Computed values

We ran PBE0@PBE on a neutral selenium antisite on the tellurium site (site 1 of 4) in a sheet of BiSbTe2Se (supercell of 20 atoms) (remark: doubtful) and found that its ionisation energy is 6.09 eV.